Simulation summary

YInAl2N4 in I-4, neutral Al vacancy (site 1 of 2), 40-atom cell, from the pure elements by HSE -> formation enthalpy 9.43 eV
SrPdAg₄ in P6̄m2, neutral silver-on-palladium antisite, 36-atom simulation cell, with respect to the elemental phases by r²SCAN -> formation enthalpy 0.58 eV